Simulation summary

tetragonal Au2 Ca5 Pt3 [P4/mmm, #123] | r2SCAN | magnetization M: 0.00 Bohr magnetons per atom
orthorhombic N2 O3 P2 Sr1 [Pmn2₁, #31] | PBE | magnetization M: 0.00 Bohr magnetons per atom
tetragonal Mg2 Ru1 Sc2 [I4/mmm, #139] | r2SCAN | magnetization M: 0.00 Bohr magnetons per atom
orthorhombic F4 K3 O2 Ta1 [Imm2, #44] | r2SCAN+rVV10 | magnetization M: 0.00 Bohr magnetons per atom
tetragonal Cu1 In1 Pt2 [P4/mmm, #123] | r2SCAN | magnetization M: 0.00 Bohr magnetons per atom
orthorhombic Ag1 Br4 Mn1 [Fdd2, #43] | r2SCAN+U | magnetization M: 0.67 Bohr magnetons per atom
serrabrancaite (MnPO₄·H₂O) | r2SCAN+U+rVV10 | magnetization M: 0.00 Bohr magnetons per atom
KPo [P63/mmc] | r2SCAN+rVV10 | magnetization M: 0.00 Bohr magnetons per atom
orthorhombic Al4 Ir2 Pt2 Sm3 [Immm, #71] | PBE (remark: 4f moments left out) | magnetization M: 0.00 Bohr magnetons per atom
BaGdCuTe2Se [Cmcm] | r2SCAN | magnetization M: 0.00 Bohr magnetons per atom
tetragonal C2 K1 La1 O6 [I4̄2d, #122] | r2SCAN | magnetization M: 0.00 Bohr magnetons per atom
CaIn2SnSb4 [I-4] | r2SCAN | magnetization M: 0.00 Bohr magnetons per atom
tetragonal Cr1 O6 W2 [P4₂/mnm, #136] | r2SCAN+U | magnetization M: 0.67 Bohr magnetons per atom
hexagonal Li5 N1 O1 [P6₃/mmc, #194] | PBE | magnetization M: 0.00 Bohr magnetons per atom
orthorhombic Ag1 Cs1 I4 Mg1 [I222, #23] | r2SCAN+rVV10 | magnetization M: 0.00 Bohr magnetons per atom
tetragonal Bi1 F4 Rb1 [P4/mmm, #123] | r2SCAN | magnetization M: 0.00 Bohr magnetons per atom
triclinic H5 N3 O12 S7 [P1, #1] | PBE+D3 | magnetization M: 0.00 Bohr magnetons per atom
K2V7O11 [C2] | r2SCAN+U | magnetization M: 0.00 Bohr magnetons per atom
rhombohedral Au4 Hf6 Rh3 Sn7 [R3, #146] | r2SCAN | magnetization M: 0.00 Bohr magnetons per atom
Sr2Ca [P-3m1] | r2SCAN+rVV10 | magnetization M: 0.12 Bohr magnetons per atom
CuHgSbSe3 [Cmc21] | r2SCAN | magnetization M: 0.00 Bohr magnetons per atom
NbOCl2 [C2/m] | PBE | magnetization M: 0.00 Bohr magnetons per atom
rhombohedral Fe7 Ta6 [R3̄m, #166] | PBE | magnetization M: 0.67 Bohr magnetons per atom
tetragonal Ac1 Cr1 H1 O2 [P4₂/mnm, #136] | r2SCAN+rVV10 | magnetization M: 0.00 Bohr magnetons per atom
tetragonal Mg3 Os1 Sm2 [P4/mmm, #123] | PBEsol (remark: 4f moments left out) | magnetization M: 0.00 Bohr magnetons per atom
monoclinic Br3 C2 O4 Sc1 [C2/m, #12] | r2SCAN | magnetization M: 0.00 Bohr magnetons per atom
monoclinic Cu1 F5 Fe1 [C2/m, #12] | r2SCAN+U | magnetization M: 0.00 Bohr magnetons per atom
Cs2AgAuCl6 [I4/mcm] | r2SCAN+rVV10 | magnetization M: 0.00 Bohr magnetons per atom
tetragonal Ag1 Cd1 Pd2 [I4/mmm, #139] | r2SCAN | magnetization M: 0.00 Bohr magnetons per atom
hexagonal Ba1 K4 Na12 [P6̄m2, #187] | r2SCAN | magnetization M: 0.00 Bohr magnetons per atom
monoclinic Cs1 O1 Rb1 [P2/m, #10] | r2SCAN+rVV10 | magnetization M: 0.00 Bohr magnetons per atom
CoWN2 [P63mc] | r2SCAN | magnetization M: 0.00 Bohr magnetons per atom